Simulation summary

## CrO3 [P21/c]
r2SCAN+rVV10 results
Cr root mean square displacement (1D RMSD) at 0 K: 0.051 angstrom
O root mean square displacement (1D RMSD) at 0 K: 0.075 angstrom

## CoRuF6 [No. 148]
r2SCAN+U results
rms vibrational amplitude of cobalt in the c direction at 298 K: 0.093 angstrom
√⟨u_⊥c²⟩ of Co at 298 K: 0.092 angstrom
rms vibrational amplitude of ruthenium in the c direction at 298 K: 0.079 angstrom
√⟨u_⊥c²⟩ of Ru at 298 K: 0.084 angstrom
rms vibrational amplitude of fluorine in the c direction at 298 K: 0.119 angstrom
√⟨u_⊥c²⟩ of F at 298 K: 0.115 angstrom

## La3IrAg [No. 2], 193Ir nuclear gamma resonance (NGR) spectrum
r2SCAN meta-GGA results
Ir quadrupole splitting: -3.89 mm/s
electric field gradient Vzz at Ir: -23.6 ×10²¹ V/m²
EFG asymmetry parameter η at the Ir site: 0.66

## ilmenite MgTiO3, aluminum-on-titanium substitution (Al(Ti)), at the chemical potential limit most favorable to the defect
r2SCAN with HSE06 band edges results
ΔHf (EF = E_VBM + Eg/2): 0.77 eV

## AgCuAl2S4 [No. 121]
GW (G₀W₀@r2SCAN) results
calculated Eg^dir: 2.88 eV
calculated E_gap with SO coupling: 2.86 eV
calculated direct band gap with SOC: 2.86 eV

## Pd3Pt2Cu4 [No. 12]
r2SCAN meta-GGA results
electric field gradient Vzz at Pt: -1.30 ×10²¹ V/m²
EFG asymmetry parameter η at the Pt site: 0.10

## MgCoIn4 [No. 51]
r2SCAN + SOC results
MAE per unit volume: 0.033 MJ/m³
E_MAE: 0.026 meV per magnetic atom

## tetragonal PbTiO3 [P4mm], interstitial Pb, in the growth that favours it most
r2SCAN with HSE06 band edges results
formation energy in the +4 charge state with the Fermi level at the valence band maximum: -0.51 eV
formation energy in the +3 charge state with the Fermi level at the valence band maximum: 0.48 eV

## Ag5OF4 [No. 87]
r2SCAN meta-GGA results
Curie temperature (Tc): 66 K
spin-wave stiffness coefficient: 75 meV Å²
Aex: 0.21 pJ/m

## Nd2AlO3N [No. 107]
r2SCAN meta-GGA results
remark: signs depend on the cell's orientation
second-order NLO tensor element d31: 8.02 pm/V
second-order NLO tensor element d33: -5.62 pm/V

## VCoSi [No. 62]
r2SCAN meta-GGA results
vanadium 3d occupation number per atom: 4.0
V 3d-band center vs. VBM (occupied states): -1.98 eV
cobalt 3d occupation number per atom: 8.0
Co 3d-band center vs. VBM (occupied states): -2.15 eV
silicon 3p occupation number per atom: 3.1
Si 3p-band center vs. VBM (occupied states): -3.99 eV

## LaScTaIr2 [No. 119], 193Ir nuclear gamma resonance (NGR) spectrum
r2SCAN meta-GGA results
Ir quadrupole splitting: -3.47 mm/s
electric field gradient Vzz at Ir: -21.3 ×10²¹ V/m²
EFG asymmetry parameter η at the Ir site: 0.60